Computed values

Within r²SCAN+rVV10, CsP5 (Pmc21, No. 26) is found to have a shear modulus μ of 17 GPa and a Young's modulus of 41 GPa.
ordered Mn5Ge1.5Si1.5 (P-62m, No. 189) was studied in r²SCAN, where its shear modulus μ equals 76 GPa and its Young's modulus equals 192 GPa.
Within r²SCAN, monoclinic iron germanide is found to have a shear modulus μ of 67 GPa and a Young's modulus of 168 GPa.
Within r²SCAN, LiSnTe2 (C2/c, No. 15) is found to have a shear modulus μ of 20 GPa and a Young's modulus of 49 GPa.
ZrTa5C6 (C2/m, No. 12) was studied in r²SCAN, where its shear modulus μ equals 222 GPa and its Young's modulus equals 540 GPa.
Within r²SCAN, Sc6N5H (C2/m, No. 12) is found to have a shear modulus μ of 135 GPa and a Young's modulus of 322 GPa.
SbAs (R3m) was studied in r²SCAN+D4, where its shear modulus μ equals 29 GPa and its Young's modulus equals 71 GPa.
Within r²SCAN, Ca16CuSi7O32 (P1) is found to have a shear modulus μ of 54 GPa and a Young's modulus of 138 GPa.
Within r²SCAN+rVV10, Y3SnN2 (P63/mmc, No. 194) is found to have a shear modulus μ of 79 GPa and a Young's modulus of 194 GPa.
Within r²SCAN, Mg7In8MoF40 (P-1, No. 2) is found to have a shear modulus μ of 36 GPa and a Young's modulus of 95 GPa.
Sm2MnTiO6 (P21/c) was studied in r²SCAN+U+rVV10, where its shear modulus μ equals 79 GPa and its Young's modulus equals 206 GPa.
CsAg3Se2 (C2/m, No. 12) was studied in r²SCAN, where its shear modulus μ equals 12 GPa and its Young's modulus equals 32 GPa.